Computed values

Crystal  Space group  Functional  Remark  ΔHf [eV per atom]
rhombohedral Sr2SeTe  R-3m, No. 166  PBEsol  -  -1.90
monoclinic Hf2ZrSe5Te  Cm, No. 8  rev-vdW-DF2  doubtful: it includes the strain energy of another functional's geometry  -1.26
orthorhombic Ga2AlPN2  Imm2, No. 44  PBEsol  -  -0.49
rhombohedral Sr2NF  R-3m, No. 166  r2SCAN  -  -2.10
orthorhombic MgRuGa  Pmmm, No. 47  MACE-MPA-0 (machine-learned potential)  -  -0.23
SrY2Se4  Fd-3m  r2SCAN  -  -2.20
trigonal MgCdS2  P3m1, No. 156  r2SCAN  -  -1.22
monoclinic SnCSi6  Cm, No. 8  r2SCAN  -  0.29